| Compound | Symmetry | Case | Method | Remark | Result |
|---|---|---|---|---|---|
| Li2ThBr6 | P-31m | two-dimensional crystal, 1 layer | r2SCAN+D3(BJ) | - | average distance from each atom to its closest neighbor 2.776 Å; thickness between the outermost atoms 3.126 Å; cell length a 6.944 Å |
| MnGa2S4 | R3m | two-dimensional crystal, 2 layers | rev-vdW-DF2 | - | average distance from each atom to its closest neighbor 2.323 Å; thickness between the outermost atoms 21.36 Å; mean interlayer spacing ⟨d⟩ 12.17 Å |
| CoPTe | Pmn21 | (100)-oriented surface, 9.0 Å film | r2SCAN | - | average distance from each atom to its closest neighbor 2.266 Å; vertical distance between the film's topmost and bottommost nuclei 7.813 Å; minimum nearest-neighbour distance 2.136 Å |
| CrPd4Au4 | I4/mmm | (110)-oriented surface, 11.9 Å film | r2SCAN | not the ground state | average distance from each atom to its closest neighbor 2.762 Å; vertical distance between the film's topmost and bottommost nuclei 9.979 Å; minimum nearest-neighbour distance 2.711 Å |
| MgZr2N | R3m | (11-20)-oriented surface, 9.8 Å film | r2SCAN | - | average distance from each atom to its closest neighbor 2.391 Å; vertical distance between the film's topmost and bottommost nuclei 8.189 Å; minimum nearest-neighbour distance 2.069 Å |
| Ca2MgCu4 | I4/mcm | (101)-oriented surface, 15.0 Å film | r2SCAN | - | average distance from each atom to its closest neighbor 2.556 Å; vertical distance between the film's topmost and bottommost nuclei 14.49 Å; minimum nearest-neighbour distance 2.314 Å |
| CrAg8 | I4/mmm | (001) surface, 8.1 Å film | r2SCAN | - | average distance from each atom to its closest neighbor 2.860 Å; vertical distance between the film's topmost and bottommost nuclei 6.118 Å; minimum nearest-neighbour distance 2.850 Å |
| Mg3Zr4 | P63/m | (0001)-oriented surface, 9.9 Å film | r2SCAN | - | average distance from each atom to its closest neighbor 3.026 Å; vertical distance between the film's topmost and bottommost nuclei 7.774 Å; minimum nearest-neighbour distance 2.966 Å |
| Ru2IrO6 | - | (0001)-oriented slab, about 8 Å thick ({111} on the underlying cubic axes), with S for the outermost O | PBEsol | - | average distance from each atom to its closest neighbor 2.118 Å; thickness between the outermost atoms 8.020 Å; minimum distance d_min from a substitution site to any atom in the rest of the slab 2.203 Å |
| Cu3Nb2O8 | P-1 | (010) surface, 9.6 Å film | r2SCAN | not the ground state | average distance from each atom to its closest neighbor 1.859 Å; vertical distance between the film's topmost and bottommost nuclei 8.619 Å; minimum nearest-neighbour distance 1.777 Å |
| Ta3Mo2Rh | - | (010)-oriented slab, about 13 Å thick ({110} on the underlying cubic axes), with Mn for the outermost Mo | PBEsol | - | average distance from each atom to its closest neighbor 2.626 Å; thickness between the outermost atoms 11.00 Å; minimum distance d_min from a substitution site to any atom in the rest of the slab 2.456 Å |
| RuO3 | P6322 | (11-20) surface, 11.8 Å film | r2SCAN | - | average distance from each atom to its closest neighbor 1.820 Å; vertical distance between the film's topmost and bottommost nuclei 12.14 Å; minimum nearest-neighbour distance 1.667 Å |